DFT results

With r2SCAN, we obtain for La2BiO2 (space group Cmce) a crystal density of 7.22 g cm⁻³, an energy above the lowest-energy combination of other phases of -107 meV per atom and a cohesive energy per atom of 6.10 eV per atom.